PbSi5 (space group P2/m)
functional: PBE
density: 4.160 g/cm³
mean distance to the nearest neighbour: 2.419 Å
lattice constant a: 5.712 Å
lattice constant b: 4.007 Å
lattice constant c: 12.13 Å
β of the conventional cell: 90.34 °

monoclinic Sn₅CuO₆ (space group Pm, monoclinic)
functional: r²SCAN+D3(BJ)
density: 6.126 g/cm³
mean distance to the nearest neighbour: 2.102 Å
lattice constant a: 5.973 Å
lattice constant b: 3.920 Å
lattice constant c: 8.744 Å
β of the conventional cell: 94.35 °

cubic Li₆AsO₅Cl (space group F4̄3m, cubic), +0.75% equibiaxial strain in (001)
functional: PBEsol
density: 2.588 g/cm³
mean distance to the nearest neighbour: 1.932 Å
shortest distance from Li to its first shell of neighbours: 1.939 Å
longest distance from Li to its first shell of neighbours: 1.967 Å
strain normal to the (001) plane: -0.672 %

hexagonal PbHgSe₂ (space group P6̄m2, hexagonal)
functional: PBE+D3(BJ)
density: 6.955 g/cm³
mean distance to the nearest neighbour: 2.723 Å
lattice constant a: 4.332 Å
mean distance from the Hg site to its 3 nearest neighbours: 2.584 Å

tetragonal CuSnO₂ (space group I4mm, tetragonal)
functional: PBE
density: 5.535 g/cm³
mean distance to the nearest neighbour: 2.072 Å
lattice constant a: 3.866 Å
lattice constant c: 8.603 Å

hexagonal Mg₂MoC₂F (space group P6̄m2, hexagonal)
functional: PBEsol
density: 4.280 g/cm³
mean distance to the nearest neighbour: 2.022 Å
lattice constant a: 3.136 Å
lattice constant c: 8.545 Å
mean distance from the C site to its 6 nearest neighbours: 2.171 Å

SiWO5 (space group Pm)
functional: PBEsol
density: 5.131 g/cm³
mean distance to the nearest neighbour: 1.734 Å
lattice constant a: 5.005 Å
lattice constant b: 3.252 Å
lattice constant c: 6.288 Å
β of the conventional cell: 112.6 °

orthorhombic HfTiC₂ (space group Cmmm, orthorhombic)
functional: PBEsol
density: 8.941 g/cm³
mean distance to the nearest neighbour: 2.174 Å
lattice constant a: 3.241 Å
lattice constant b: 4.837 Å
lattice constant c: 5.932 Å
mean distance from the C site to its 12 nearest neighbours: 2.642 Å